Calculated properties

crystal  case  theory  remark  result
CH2CO* + O* → CHCO* + OH* step on the (10-11) surface of Ru  -  harmonic transition-state theory on optB88-vdW//rev-vdW-DF2  the same calculation in rev-vdW-DF2 missed its lab check on barriers  base-10 logarithm of the per-site forward rate constant in s⁻¹ at 200 °C and unit coverages -0.9; base-10 logarithm of the per-site forward rate constant in s⁻¹ at 300 °C and unit coverages 1.6; base-10 logarithm of the per-site forward rate constant in s⁻¹ at 400 °C and unit coverages 3.4; 300 °C reverse rate constant per site at unit coverages, log10(k/s⁻¹) 4.7
reaction MoCpN* → Mo(Cp)* + N* on Mo(110)  -  rev-vdW-DF2  this method missed its lab check  barrier height from the adsorbed reactant to the transition state 0.99 eV
amorphous Ta2O5 with 4.7 OH per nm²  tetrakis(dimethylamido)hafnium adsorbed on a full inhibitor layer of bis(dimethylamino)dimethylsilane (bound by SiMe2(NMe2)2 + H* → SiC4H12N* + C2H7N; 3.1 per nm²), less one molecule per cell,, 1.27 nm² cell  transition-state theory on optB88-vdW//r2SCAN+rVV10  not checked against measurements; one patch of a glass that a learned potential made; the slab has a lower form; with estimated vibrations  Arrhenius parameter E_a of molecular desorption at 250 °C 1.00 eV; lg(k_des/s⁻¹), molecular desorption, T = 150 °C 7.1; lg(k_des/s⁻¹), molecular desorption, T = 250 °C 9.4; lg(k_des/s⁻¹), molecular desorption, T = 350 °C 11.0
Ir_3 cluster on the clean AlN(10-10) surface  unreacted with the surface  rev-vdW-DF2  the same calculation in r2SCAN+rVV10 missed its lab check  energy of the heaped or upright form less the flat-lying form 1.38 eV
near-interface regular oxygen atom, a-SiO2 on a-InGaZnO4  5.6 Å into the amorphous SiO2 from interface 2, total charge +1, reaction: among the atoms of O-H, a step that breaks O-H and forms O-H  HISS  one path at one site in one model; not checked against measurements  ΔE_rxn 0.45 eV
CHCHC(CHC)CHCH* on Ni(111)  -  rev-vdW-DF2  -  net atoms-in-molecules (AIM) charge of the adsorbate -1.22 e; work function change upon adsorption at one adsorbate per 0.85 nm² -0.94 eV; maximum harmonic vibrational wavenumber of the adsorbate 3037 1/cm
fluorinated β-Ga2O3(010) (rearranged, terminal + bridging F) with 0.7 HF/nm² adsorbed  in-plane supercell area: 1.37 nm2  r2SCAN+rVV10  a rebuilt layer, which a real surface needn't reach  q_H from Bader charge analysis, averaged over added H with 1 O in the first coordination shell 0.66 e; mean bonded H-O interatomic distance, added H attached to 1 O 0.984 Å
amorphous InGaZnO4 quenched at 3 K/ps  In atom (with a share of the trapped electrons; neighbours O at 2.13, 2.14, 2.16, 2.32 and 2.38 Å; nearest metal In at 2.95 Å; 2.51 Å from the defect) at interstitial H (charge -1; as a hydroxyl; nearest metals In at 2.5 Å, Zn at 2.6 Å, In at 2.6 Å, Ga at 2.8 Å and Zn at 2.8 Å)  DFT (r2SCAN)  such values missed their lab check, which had only other elements; a learned potential made the glass; it may ionize in a larger cell; metals trap two of the electrons, and in HSE06 such forms are almost never as stable as charge +1  indium-115 quadrupolar coupling C_Q 269 MHz; asymmetry parameter of the nuclear quadrupole interaction 0.68
isolated Cu⁰–Hg⁰ atom pair  head-on impact, CM-frame energies, lowest electronic state obtained  scalar-relativistic MP2  not checked against measurements  r_min(E = 1 eV) 2.028 Å; r_min(E = 3 eV) 1.868 Å; r_min(E = 10 eV) 1.643 Å; r_min(E = 30 eV) 1.410 Å; r_min(E = 100 eV) 1.142 Å; r_min(E = 300 eV) 0.898 Å
S substituting for Ti at the metastable form of the coincidence interface of C54 TiSi2(001) with N-terminated wurtzite AlN(000-1)  0.79 nm² per solute atom, 4:9 coincidence of surface unit cells, 0.1° in-plane rotation, strain in AlN of 2.5% and 1.9%, a-axis shortest and c-axis longest  RPBE  not checked against measurements; an idealized interface, with no sites tried inside the AlN; the clean interface may be only metastable; the solute relaxes over 1 Å off that site  solute segregation energy to the energetically preferred site from a substitutional site in bulk TiSi2 (negative if bound) -3.19 eV
a-Al2O3 with a surface OH coverage of 7.2 per nm²  reaction [C5H7O2]* + Ru(EtCp)2 → EtCp* + [C5H7O2]Ru(EtCp)* (Ru(EtCp)2 = bis(ethylcyclopentadienyl)ruthenium) at a full inhibitor layer of acetylacetone (enol) (bound by Hacac + OH* → C5H7O2* + H2O; 3.6 per nm²), 1.11 nm² periodic slab model  HSE06-D3(BJ)//r2SCAN+rVV10  not checked against measurements; a surface atom is drawn up, over an unknown barrier; from a constrained structure, not a true saddle; one patch of a glass that a learned potential made; the slab has a lower form  apparent activation energy relative to the separated reactants 3.67 eV
Al(CH3)2* fragmentation step giving Al(CH3)* + CH3* on a θ-CuAl2(001) slab terminated by Al  -  RPBE//rev-vdW-DF2  -  barrier height from the adsorbed reactant to the transition state 0.05 eV
2H-phase MoSe2 (P63/mmc) with 12.5% substitution of Re for Mo (dopant density 2.0×10²¹ cm⁻³)  layered bulk, periodic dopants (q = 0), undoped r2SCAN+rVV10 cell, w/o SOC  r2SCAN on r2SCAN+rVV10 geometries  the same calculation in HSE06 missed its lab check  theoretical band gap change of the undoped host at the same electron concentration in a jellium background -0.010 eV
gaseous Al(NCO)3  name: tris(isocyanato)aluminium  binary-encounter-Bethe (BEB) theory on Hartree-Fock orbitals with an ωB97M-V threshold  not checked against measurements  total ionisation cross section σ_ion for 12 eV electrons 0.0643 Å²; total ionisation cross section σ_ion for 15 eV electrons 0.895 Å²; total ionisation cross section σ_ion for 20 eV electrons 2.88 Å²; total ionisation cross section σ_ion for 30 eV electrons 7.28 Å²; total ionisation cross section σ_ion for 50 eV electrons 11.7 Å²; total ionisation cross section σ_ion for 70 eV electrons 13.3 Å²
the reaction SiH3F* → SiH2F* + H* on Si-terminated TaSi2(10-12)  -  harmonic transition-state theory on optB88-vdW//rev-vdW-DF2  the same calculation in rev-vdW-DF2 missed its lab check on barriers  lg(k_fwd/s⁻¹) at 200 °C 12.7; lg(k_fwd/s⁻¹) at 300 °C 12.8; lg(k_fwd/s⁻¹) at 400 °C 12.9; 300 °C reverse rate constant per site at unit coverages, log10(k/s⁻¹) 9.7; log10 of the reactive uptake coefficient per gas-surface collision at T = 300 °C 0.0
Si-O bond-breaking step in wet etching of low-k SiCOH (modeled by the Si(CH3)(OH)2-OH cluster) by aqueous HF2⁻  3 additional explicit H₂O, etchant at 1 mol L⁻¹, alternative pathway (associative) rather than the lowest found  LC-ωPBE-D3(BJ)/SMD//B3LYP-D4  this method missed its lab check  ΔG‡(25 °C, largest rise from reactants or any earlier minimum) 71.7 kJ/mol
gaseous IrCl4⁺  singlet, cation of: iridium tetrachloride  ωB97X-D3(BJ)  -  zero point energy (ZPE) 0.139 eV; minimum harmonic frequency ω_min 68 1/cm; max. harmonic vib. freq. 461 1/cm
the Σ7 (321)[-111] symmetric tilt grain boundary in bcc Fe  -  DFT (r2SCAN)  not checked against measurements; r2SCAN probably overstates its magnetism  work of separation from the relaxed surface energies of the pristine crystal 3.98 J/m2
a-TiO2 with a surface OH coverage of 4.1 per nm²  reaction O-H* + HfCl4 → O-HfCl3* + HCl at a full inhibitor layer of 3-hexyne (bound by hexyne + H* → C6H11*; 2.7 per nm²), less one molecule per cell,, 1.46 nm² supercell, gas pressure 10 Pa  transition-state theory on optB88-vdW//r2SCAN+rVV10  not checked against measurements; one patch of a glass that a learned potential made; the separated products may be too high; with estimated vibrations  E_a for desorption of the gaseous product (Arrhenius, 250 °C) 0.56 eV; log10 of the rate coefficient for desorption of the gaseous product in s⁻¹ at 250 °C 10.4
amorphous oxide of In and Ga in the atomic ratio 1:2  O atom (neighbours Ga at 1.85 Å (which has 4 O), Ga at 1.87 Å (4 O), Ga at 1.91 Å (4 O); 2.35 Å from the defect) at an O vacancy (charge +2; the missing O was bonded to 4 Ga; nearest metals Ga at 2.1 Å, Ga at 2.1 Å, Ga at 2.1 Å, Ga at 2.2 Å and Ga at 3.3 Å)  HSE06 on r2SCAN geometries  such values missed their lab check; a learned potential made the glass  ¹⁷O NMR quadrupolar coupling parameter C_Q 6.80 MHz; asymmetry parameter of the nuclear quadrupole interaction 0.36
Si,Ce-codoped polar orthorhombic HfO2 (Pca2₁) with 6.25% Si and 6.25% Ce on the cation sites  no applied stress, random alloy modelled by one Hf28Si2Ce2O64 SQS, single-domain, axis convention: 1 the longest axis, 3 parallel to P on the fluorite-referenced branch  DFT (PBEsol)  not checked against measurements  piezoelectric stress coefficient e33 -1.95 C/m²; piezoelectric stress coefficient e31 -1.90 C/m²; piezoelectric stress coefficient e32 -1.93 C/m²; piezoelectric stress coefficient e15 -0.26 C/m²; piezoelectric stress coefficient e24 0.76 C/m²
amorphous SiO2 surface at a coverage of 4.1 OH per nm²  Al atom (in C2H5Al; bonded to C, and to 2 O of the surface) of the adsorbed product of the step O-H* + O-AlEt2* → (O)2AlEt* + C2H6 (earlier: AlEt3 monomer binds at O-H and loses Et as C2H6), adsorption density 0.69 nm⁻²  r2SCAN ΔSCF on r2SCAN+rVV10 geometries  its lab check passed, but had no case like this; one small patch, and a learned potential made the glass; the surface is metastable, as it has a lower form; its calibration, in a metal, may not carry over; the product may have lower forms  Al 2p3/2 binding energy (referenced to the vacuum level of the adsorbate-free surface, calibrated to one measured line) 80.57 eV
isolated slab with 5 metal-atom layers built from bulk non-polar Pbcn ZrO2 in the (111) orientation  indexed with a = 5.0 Å, b = 5.6 Å, c = 5.2 Å, coverage of 2 H2O per 48 Å² on each surface  r2SCAN on r2SCAN+rVV10 geometries  not checked against measurements; the Pbcn crystal isn't quite a minimum; it may have no barrier to the lower form; sensitive to the arrangement of H; only metastable  absolute value of the vacuum-level discontinuity across the film 0.00 eV
Si(100)-(2×1), with one H on each dimer atom, carrying the product of Mo(CO)6 → Mo(CO)5* + CO  reaction Mo(CO)5* + H2 → Mo(CO)4(H2)* + CO, 1.18 nm² cell, gas at 10 Pa  transition-state theory on optB88-vdW//r2SCAN+rVV10  not checked against measurements; a lower path may exist; the ligand could probably leave far faster unaided  Arrhenius parameter E_a for the rate constant from the adsorbed state at 250 °C 1.55 eV; log10 of the first-order rate constant for reaction of the adsorbed species, in s⁻¹, at 250 °C -2.7; log10(k_−1/s⁻¹) for the reverse step at 250 °C 8.5; log10 of the reaction probability per impingement at T = 250 °C -14.7